At the r2SCAN meta-GGA level, Sr2CaPbS4 (P2/m) shows a formation enthalpy of -2.02 eV atom⁻¹.

At the GGA-PBEsol level, Sr6SiGeO2 (Imm2) (at 0.5 GPa) (remark: without LO-TO splitting) shows a highest-frequency Γ mode without LO–TO splitting of 350 cm⁻¹.

According to Stillinger-Weber (force field), HgZn3SeTe3 (R3m) (remark: without LO-TO splitting) has a highest-frequency Γ mode without LO–TO splitting of 302 cm⁻¹.

According to DFT-LDA, anti-CdI2-type dititanium oxide (+2% uniaxial deformation along [11̄00], cell otherwise fixed) (remark: without LO-TO splitting) has a highest-frequency Γ mode without LO–TO splitting of 516 cm⁻¹.

At the vdW-DF2 level, Nb₃IrNi₂ intermetallic (#123) (same cell size and shape as Nb₃IrPt₂) shows a density of states N(E) averaged over approximately E_F ± 0.2 eV of 1.154 states/eV per atom.

At the SevenNet-0 (machine-learned potential) level, the rubidium mercury aluminum fluoride RbHgAlF₆ (#149) (same cell size and shape as RbHgGaF₆) (remark: without LO-TO splitting) shows a highest-frequency Γ mode without LO–TO splitting of 516 cm⁻¹.

At the PET-MAD-S 1.6 (machine-learned potential) level, the sodium lithium tin chloride NaLiSn₂Cl₆ (#146) shows an isotropic shear modulus μ (Hill approximation) of 4.85 GPa, a Hill-averaged Young's modulus of 12.35 GPa, a C11 of 20.33 GPa, a C12 of 10.94 GPa, a C13 of 3.50 GPa and a C33 of 11.49 GPa.

At the MACE-MPA-0 (machine-learned potential) level, Ti4NO (P2/m) shows a frequency of the lowest Γ-point optical mode (negative values denote imaginary frequencies) of 160.2 cm⁻¹.

According to DFT-LDA, Ga2 Mg1 S2 Se1 Te1 (#1) has a volume per atom of 24.3 Å^3/atom.

At the MS2 level, Ge1 Sc2 Se6 Si1 (#146) (remark: doubtful: it includes the strain energy of another functional's geometry) shows a formation enthalpy of -1.09 eV atom⁻¹.

At the GGA-PBEsol level, the copper titanium telluride Cu₄TiTe₄ (#121) (+1.5% uniaxial deformation along [110], cell otherwise fixed) (remark: doubtful) shows a static dielectric constant κ of 14.2.

At the GGA-PBEsol level, Ga1 In1 P1 Sb1 (#156) (remark: without LO-TO splitting) shows a highest-frequency Γ mode without LO–TO splitting of 304 cm⁻¹.

At the GGA-PBEsol level, Na2 S4 Sb1 Y1 (#10) shows a speed of sound (shear waves, polycrystal) of 2.854 km s⁻¹ and a Debye temperature from elastic constants of 335.1 K.

According to r2SCAN meta-GGA, W2CoCu (Pmm2) has a density of states N(E) averaged over approximately E_F ± 0.2 eV of 0.727 states/eV per atom, a Fermi-surface average of v_F of 3.540 10⁵ m/s, a direction-averaged Drude plasma frequency of 4.898 eV and a bulk resistivity × MFP, directional mean of 8.847 10⁻¹⁶ Ω m².

According to r2SCAN meta-GGA, C3Si11 (R3m) has a density of 2.620 g/cc, a nearest-neighbor distance averaged over all atoms of 2.069 Å, a lattice parameter a of 3.494 Å, a unit-cell parameter c of 62.04 Å and a mean C-site bond distance (CN = 4) of 2.048 Å.

According to HSE06 hybrid DFT, NbCoNiAl intermetallic (#216) (+1% uniaxial deformation along [111]) (remark: doubtful) has a ΔE vs. the undeformed cell of 1.263 meV/atom and a tension-positive uniaxial stress of 2.953 GPa.

According to SevenNet-l3i5 (machine-learned potential), the magnesium zinc arsenide MgZn₂As₂ (#164) (same cell size and shape as MgZn₂P₂) has a frequency of the lowest Γ-point optical mode (negative values denote imaginary frequencies) of 64.68 cm⁻¹.

According to r2SCAN meta-GGA, the barium calcium silver arsenide BaCaAg₂As₂ (#164) (+2% biaxial strain parallel to (112̄0)) has a volume per atom of 25.6 Å^3/atom.

According to MS0, lanthanum silver oxysulfide (#67) has a formation enthalpy of -2.16 eV atom⁻¹.

At the GGA-PBEsol level, the zinc indium tin oxide ZnIn₂SnO₆ (#146) (+2.4% uniaxial deformation along [0001], cell otherwise fixed) shows a ΔE vs. the undeformed cell of 4.350 meV/atom and a tension-positive uniaxial stress of 4.747 GPa.

According to GGA-PBEsol, the calcium lead telluride CaPbTe₂ (#166) has an effective mass of electrons of 0.18 m_0.

At the DFT-LDA level, the silver manganese selenide AgMnSe₂ (#122) (remark: not the ground state) shows a magnetic moment of 0.00 μB per atom.

According to rev-vdW-DF2, Ba1 I6 K1 Rb1 Sn1 (#146) has a volume per atom of 50.1 Å^3/atom.

At the HSE06 hybrid DFT level, ScHOSe (P21/m) (on the lattice of YHOSe) shows a calculated E_g of 2.51 eV.